* Zn2Be8Se7S3 (#1), (102) slab: r2SCAN+rVV10 E_surf 0.70 J/m^2
* Li3Ga6N7 (#166), (0001) slab: r²SCAN (remark: may be polar) E_surf 1.75 J/m^2
* SmCoGa5 (#123), (102) slab, NM calculation: r²SCAN E_surf 1.22 J/m^2
* Ra2P2S6 (#2), (101) slab: r2SCAN+rVV10 E_surf 0.34 J/m^2
* V3W2Re2Os2Al (I4/mmm), (100) surface: r²SCAN E_surf 3.19 J/m^2
* Nd5NSe4 (#12), (151) slab: r²SCAN E_surf 0.59 J/m^2
* Li3Zn4AsS8 (#81), (102) slab: r²SCAN E_surf 0.47 J/m^2
* ScPd2Sb (Fm-3m), (311) surface: r²SCAN E_surf 1.07 J/m^2
* BaPtSi3 (I4mm), (112) surface: r²SCAN E_surf 0.85 J/m^2
* La5Y3O12 (#1), (010) slab: r²SCAN (remark: may be polar) E_surf 1.14 J/m^2
* TlZnB5O10 (#14), (11-1) slab: r²SCAN E_surf 0.66 J/m^2
* AlTaMoO6 (P21/c), (010) surface: r2SCAN+rVV10 E_surf 1.41 J/m^2
* V5GaC2 (#71), (015) slab: r²SCAN E_surf 2.82 J/m^2
* Rh2ZnTe (#139), (101) slab: r²SCAN E_surf 0.31 J/m^2
* YInS3 (#62), (101) slab: r²SCAN E_surf 0.64 J/m^2
* Hg10TcSiSe4S8 (#1), (010) slab: r2SCAN+rVV10 (remark: perhaps lowered by a distortion) E_surf 0.38 J/m^2
* PbSn2O6 (#136), (110) slab: r²SCAN E_surf 1.17 J/m^2
* Pb2InTe2Br (#11), (001) slab: r2SCAN+rVV10 E_surf 0.30 J/m^2
* DyIn3O6 (#54), (110) slab: r²SCAN E_surf 1.30 J/m^2
* YZr2O5Cl (#14), (100) slab: GGA-PBEsol E_surf 0.06 J/m^2
* Er3CoI3 (#11), (100) slab, NM calculation: r2SCAN+rVV10 E_surf 0.22 J/m^2
* Sc7CrO12 (#15), (110) slab: r²SCAN E_surf 1.47 J/m^2
* ScTi2Ru4Bi (I4/mmm), (101) surface: GGA-PBEsol E_surf 1.93 J/m^2
* BaZrSb2 (#122), (103) slab: r2SCAN+rVV10 (remark: perhaps lowered by a distortion) E_surf 0.47 J/m^2
* Sr3Sc2N4 (Pnna), (101) surface: r²SCAN E_surf 0.87 J/m^2
* Ga32BiAs8P23 (P-42m), (101) surface: r²SCAN E_surf 0.79 J/m^2
* LaMgCo4 (F-43m), (110) surface: r²SCAN E_surf 1.07 J/m^2
* ErNi2B2 (#15), (110) slab, NM calculation: r²SCAN E_surf 2.09 J/m^2
* ZrTaC (#216), (311) slab: r²SCAN E_surf 2.39 J/m^2
* SrLa2IrO6 (P21/c), (112) surface: r²SCAN E_surf 1.04 J/m^2
* CaTiO3 (R-3), (11-20) surface: r²SCAN E_surf 0.97 J/m^2
* KSc2NbS4 (#13), (100) slab: r²SCAN E_surf 0.41 J/m^2